DFT results

formula; case; functional; remark; free-surface segregation energy from a substitutional site in bulk Al₃Sc (negative if bound), solute on the Al₃Sc fracture surface [eV]
Ni_Sc at the Al₃Sc(111)//Ti(0001) CSL interface; one solute per 0.87 nm² of interface, lattice-matched at 1:4 surface cells with a 0° twist, mismatch strain of -1.6% and -1.6% taken up by Ti; DFT-r2SCAN; "not checked against measurements; an idealized interface, with no sites tried inside the Ti; the conductor would break within itself first"; -0.48